Calculated properties

The (11-20) surface of SmCuO2 [R-3m] (3.6 Å film) was studied in PBEsol, where its magnetic moment equals 1.25 μ_B/atom. Within PBEsol+SOC, a (100) slab of Hf$_2$IrCo$_2$ [No. 127] (9.9 Å film) (remark: doubtful: the run may have ended in a false, metastable or unconverged electronic or spin state) is found to have a magnetic moment of 0.00 μ_B/atom. A (11$\bar{2}$0) slab of CoNi$_2$Cu [No. 166] (6.2 Å film) was studied in r2SCAN+rVV10, where its magnetic moment equals 0.85 μ_B/atom. Y$_2$Co$_2$In [No. 15] was studied in PBEsol, where its magnetic moment equals 0.11 μ_B/atom.